First-principles data

The band of the rock of CH3 bonded to Si (the highest in wavenumber of 3 such; 3 modes per cell) at the reacting site after the step SiMe3(NMe2) → SiMe3* + NMe2* on bare Si(100), with buckled dimers (p(2×2)) (1.2 nm² cell) was studied in r2SCAN+rVV10 (remark: the product may have lower forms), where its intensity-weighted mean harmonic frequency equals 843 cm^-1 and its ν̃_harm with H replaced by ²H equals 706 cm^-1.
Within rev-vdW-DF2, the band of the scissor of NH2 bonded to Si (7 modes per cell) at the reacting site before the step N-H* + HfCl4 → N-HfCl3* + HCl on NH₂-functionalized (101) face of α-cristobalite SiO₂ (4.9 groups/nm²) (A_cell = 1.6 nm²) (remark: such values missed their lab check in r2SCAN+rVV10; one of several forms of this termination) is found to have an intensity-weighted mean harmonic frequency of 1537 cm^-1.